Computed values

When monoclinic HfZrTiTe6 (space group Cm) is calculated with r²SCAN+D3(BJ), the atomic volume is 30 Å3/atom. We ran LDA on tetragonal InAl2As2Sb (100) (space group I-4m2) (8.5-Å-thick slab) and found that its computed energy band gap is 0.9 eV. We ran HSE06 on tetragonal Ta4AlGe (space group I422) and found that its D(E) averaged from about 0.2 eV below to about 0.2 eV above EF is 0.433 states/eV per atom. We ran PET-OMat-S (machine-learned potential) on MnFe3Pt4Ni5 (space group Cm) and found that its isotropic aggregate VS is 2.394 km s⁻¹ and its ΘD (elastic) is 340.1 K. We ran PBEsol on carbon on the nitrogen site (C_N) in orthorhombic Zr3GaN (space group Cmcm) (substitution level 1/6) and found that its substitution energy is 2.1 eV. When the (110) surface of MgRh2Si (space group Fm-3m) (6.3 Å film) is calculated with MACE-MPA-0 (machine-learned potential), the specific surface energy is 1.4 J/m². When trigonal La3In2Ga (space group P-3m1) is calculated with PBEsol, the formation energy is -0.5 eV atom⁻¹. When Hf substituting for Zr (site 5 of 7) in Zr7TaC4N4 (space group Pm) (7.14% Hf) is calculated with HSE06, the D(E) averaged from about 0.4 eV below to about 0.4 eV above EF is 0.235 states/eV per atom. When As substituting for P in Sn3PO4F3 (space group R3) (1 in 4) is calculated with PBEsol, the substitution energy is 3.9 eV. We ran r2SCAN on the (010) surface of La2ZnRhO6 (space group P21/c) (11.3 Å film) and found that its magnetic moment is 0.1 Bohr magnetons per atom. When rhombohedral TiAl2Cu2 (space group R-3m) is calculated with r2SCAN (remark: doubtful: it includes the strain energy of another functional's geometry), the formation energy is -0.2 eV atom⁻¹. When MnP-type PtGe (110) (space group Pnma) (4.7-Å-thick slab) is calculated with r2SCAN, the work function φ is 4.8 eV. We ran PBEsol on Ba5Bi2O2 (space group C2/m) and found that its atomic volume is 33 Å3/atom. When rhombohedral Na2TaBiO6 (space group R3) is calculated with mBJ, the computed largest gap near EF is 2.381 eV and the computed highest occupied to lowest unoccupied eigenvalue gap is 2.381 eV. When monoclinic ordered MgGa1.5Al0.5O4 (space group C2/m) is calculated with r2SCAN, the cell length a is 10.04 angstrom, the b is 5.768 angstrom and the lattice parameter c is 5.845 angstrom. We ran HSE06+D3 on Zr2Se3Te (space group Cm) and found that its atomic volume is 27 Å3/atom. When a neutral nitrogen-site vacancy (V_N) (site 4 of 5) in rhombohedral ordered In0.4Al0.6N (space group R3m) (40-atom host supercell, chemical potentials taken from the elemental phases) is calculated with r²SCAN+D3(BJ)-ATM, the defect formation enthalpy ΔHf is 4.6 eV. When CsK2Cl3 (space group Immm) is calculated with HSE06, the cell length a is 4.622 angstrom, the b is 6.675 angstrom, the lattice parameter c is 14.01 angstrom, the ρ is 2.439 g/cc, the mean distance to the closest neighbouring atom is 3.192 angstrom and the minimum nearest-neighbour distance is 3.133 angstrom. We ran SevenNet-l3i5 (machine-learned potential) on a neutral Cu-on-S antisite in CaCu3S3 (space group R-3) (28-atom cell, from the pure elements) and found that its defect formation enthalpy ΔHf is 2.3 eV. We ran HSE12s on the (11-20) surface of Sr2RhZn (space group R3m) (6.5 Å film) (remark: doubtful) and found that its D(E) averaged from about 0.2 eV below to about 0.2 eV above EF is 0.575 states/eV per atom. When Sc4AsTe4 (space group I4/m) is calculated with BEEF-vdW, the formation energy is -1.2 eV atom⁻¹. When rhenium on the manganese site (Re_Mn) in a sheet of MgMn2O8 (substitution level 1/6) is calculated with mTASK (remark: doubtful), the IP is 9.0 eV. We ran r²SCAN+D3(BJ)-ATM on a neutral nitrogen interstitial defect (N_i) in rhombohedral Ta2PtAl3 (space group R-3m) (24-atom host supercell, chemical potentials taken from the elemental phases) and found that its defect formation enthalpy ΔHf is 0.4 eV. When half-Heusler VRuSb (110) (space group F-43m) (10.6-Å-thick slab) is calculated with MACE-MPA-0+D3(BJ) (machine-learned potential), the specific surface energy is 1.9 J/m².